Simulation summary

crystal; space group; theory; remark; energy of mixing ΔE_mix (reference states: Cu2ZrS3 and Cu2ZrSe3, both in space group C2/m) [meV atom⁻¹]
monoclinic ordered Cu2ZrSe2.5S0.5; Cm; AM05; doubtful: it includes the strain energy of another functional's geometry; 11.08